DFT-r2SCAN run on (Y, Cl)-codoped ZrO2 in the antipolar Pbca structure (3.12% cation and 1.56% anion substitution, respectively), zero pressure, one Zr31YO63Cl SQS (remark: not checked against measurements) finished: calculated energy band gap (counting any defect levels) = 4.28 eV
LAK on r²SCAN geometries run on amorphous indium-zinc oxide (1:5 In:Zn), O atom (bonded to 1 In and 3 Zn at 1.93 to 2.23 Å), non-defective cell, melt-quench realization 5 (remark: such values missed their lab check; a learned potential made the glass) finished: ¹⁷O NMR quadrupolar coupling parameter C_Q = 1.72 MHz
RPBE ΔSCF on r²SCAN+rVV10 geometries run on bare Cu(100), Si atom (in Cl2HSi; bonded to H and 2 Cl, and to 4 Cu of the surface) of reacted SiHCl3 (split into Cl2HSi (on Cu) and Cl (on Cu)), coverage 0.99 per nm² (remark: not checked against measurements; other products may be lower) finished: Si 2p3/2 CLS after adding the surface's pre-adsorption work function (ref. Si bonded to H and 3 Cl in SiHCl3 gas) = -3.97 eV
r²SCAN+rVV10 run on amorphous GeO2, one Ar atom, at one cell's lowest site, centred 2.87 Å from the nearest atom of the undisturbed glass, closest contact Ar to O 2.99 Å, at rest (remark: a learned potential made the glass) finished: highest harmonic frequency of the guest (host atoms fixed) = 100 cm-1, 2nd highest harmonic frequency of the guest (host atoms fixed) = 70 cm-1, 3rd highest harmonic frequency of the guest (host atoms fixed) = 50 cm-1